formula, method, remark, result
single ruthenium atom on the (111) face of palladium, PBEsol, -, distance to the nearest Pd atom (at its lowest site) 2.43 Å; height above the clean surface's outermost atom (at its lowest site) 1.76 Å; Bader charge (at its lowest site) 0.35 e; magnitude of its Hirshfeld spin moment (at its lowest site) 2.74 μB; energy in the hcp hollow less that in the fcc hollow -0.012 eV
"single Ru adatom on Pd(1 ML, pseudomorphic)/Mo(110)", r2SCAN+rVV10, the added element's arrangement is assumed, distance to the nearest Pd atom (at its lowest site) 2.52 Å; height above the clean surface's outermost atom (at its lowest site) 1.77 Å; Bader charge (at its lowest site) 0.21 e; magnitude of its Hirshfeld spin moment (at its lowest site) 2.78 μB
individual copper adatom on a two-monolayer pseudomorphic palladium film on W(110), r2SCAN+rVV10, the added element's arrangement is assumed, distance to the nearest Pd atom (at its lowest site) 2.43 Å; height above the clean surface's outermost atom (at its lowest site) 1.49 Å; Bader charge (at its lowest site) 0.24 e; magnitude of its Hirshfeld spin moment (at its lowest site) 0.00 μB